Crystal	Space group	Functional	min. optical phonon freq. at Γ (imag. as negative) [cm^-1]
HgIn2Se2Te2	C2	HSE06	38.10